First-principles data

formula	case	theory	remark	result
a-InGaZnO4 obtained at a quenching rate of 270 K ps⁻¹	O atom (bonded to 1 In, 1 Ga and 1 Zn; to 1 In, 1 Ga and 2 Zn without the defect; 2.76 Å from the defect) at an O vacancy (charge 0; the missing O was bonded to 3 In and 1 Ga; nearest metals In at 1.5 Å, In at 2.1 Å, In at 2.4 Å, Ga at 2.8 Å and In at 3.7 Å)	LAK on r²SCAN geometries	such values missed their lab check; a learned potential made the glass; the sign means little, as η is near 1	C_Q(¹⁷O) 2.95 MHz
Hf(OiPr)4 adsorbed on amorphous SiO2 with 4.1 OH per nm²	molecular adsorption, coverage 0.34 nm⁻²	RPBE-D3//r²SCAN+rVV10	the same calculation in r2SCAN+rVV10 missed its lab check; one small patch, and a learned potential made the glass; counts from the monomer, though the vapour can be largely dimers; the surface is metastable, as it has a lower form; at best metastable, as a reacted form is lower in r2SCAN+rVV10	ΔE_ads (negative means binding) -1.38 eV